Simulation summary

ordered In0.5Ga0.5Y2N3 (Cm) | r²SCAN | density 5.444 g cm⁻³ | mean NN distance 2.154 Å | cell parameter a 11.93 Å | b-axis lattice constant 3.800 Å | lattice constant c 8.404 Å | cell angle beta (conventional cell) 92.12 degrees
ZnLiBa4 (P4/mmm) | r²SCAN | density 3.656 g cm⁻³ | mean NN distance 3.655 Å | cell parameter a 4.241 Å | lattice constant c 15.69 Å | average Li-site bond length (8 nearest neighbors) 3.770 Å
La6MoSe12 (R-3) | HSE | density 5.513 g cm⁻³ | mean NN distance 2.770 Å | cell parameter a 12.65 Å | lattice constant c 12.23 Å | average distance from the Se site to its first coordination shell 2.883 Å
Sc2CdS4 (P-42m) | r²SCAN | density 2.961 g cm⁻³ | mean NN distance 2.464 Å | cell parameter a 5.707 Å | lattice constant c 5.692 Å | average Sc-site bond length (4 nearest neighbors) 2.451 Å
PtLaZn (P4/nmm) | r²SCAN | density 10.08 g cm⁻³ | mean NN distance 2.836 Å | cell parameter a 4.220 Å | lattice constant c 7.385 Å | average Zn-site bond length (8 nearest neighbors) 2.853 Å
HfSi2O6 (Cm) | r²SCAN | density 6.282 g cm⁻³ | mean NN distance 1.812 Å | cell parameter a 13.77 Å | b-axis lattice constant 2.866 Å | lattice constant c 4.443 Å | cell angle beta (conventional cell) 94.33 degrees
Ni2PtSi3 (P4/mmm) | r²SCAN | density 9.104 g cm⁻³ | mean NN distance 2.467 Å | cell parameter a 2.835 Å | lattice constant c 9.000 Å | average distance from the Si site to its first coordination shell 2.632 Å
InYAgNaI6 (R3) | r²SCAN | density 4.559 g cm⁻³ | mean NN distance 3.098 Å | cell parameter a 7.866 Å | lattice constant c 22.35 Å | average distance between Na and its 6 nearest neighbours 3.253 Å | average distance between Ag and its 6 nearest neighbours 3.089 Å
AsTeCl (P6_3mc) | rev-vdW-DF2 | density 4.874 g cm⁻³ | mean NN distance 2.789 Å | cell parameter a 3.914 Å | average Te-site bond length (3 nearest neighbors) 2.780 Å
GaNi3 (I4/mmm) | r²SCAN | density 9.229 g cm⁻³ | mean NN distance 2.470 Å | cell parameter a 3.638 Å | lattice constant c 6.684 Å | average Ga-site bond length (12 nearest neighbors) 2.504 Å
In2O3 (P6_3/mmc) | r²SCAN | density 6.872 g cm⁻³ | mean NN distance 2.126 Å | cell parameter a 3.517 Å | lattice constant c 12.53 Å | average distance from the In site to its first coordination shell 2.174 Å; vs measured: In2O3 (cubic, Ia-3): density 7.18 g/cm³ (298 K)
MgV2O6 (C2/m), at 4 GPa | r²SCAN | density 3.877 g cm⁻³ | mean NN distance 1.745 Å | shortest V–X distance (X in the first shell) 1.674 Å | largest V–ligand distance in the first coordination shell 2.121 Å | relative volume change -18.37 %